{"formula": "Ca4NH5", "sg": "Immm", "xc": "r²SCAN", "VB1–VB2 splitting [eV]": 0.00}
{"formula": "Ba8AsP3Cl4", "sg": "R-3m", "xc": "r2SCAN+rVV10", "VB1–VB2 splitting [eV]": 0.00}
{"formula": "irarsite (IrAsS)", "sg": "P213", "xc": "r²SCAN", "VB1–VB2 splitting [eV]": 0.00}
{"formula": "ZnP4", "sg": "P41212", "xc": "r²SCAN", "VB1–VB2 splitting [eV]": 0.00}